Calculated properties

Task: estimate the PET-OMat-S (machine-learned potential) result for CdScAsSe [R3m].
Answer: lowest zone-center optical phonon frequency (negative if imaginary) 32.99 cm-1

Task: estimate the LDA result for La₂AsTe [P4/mmm].
Answer: N(E) within ~0.2 eV of E_F 0.394 states/eV per atom and average Fermi velocity 6.740 10⁵ m/s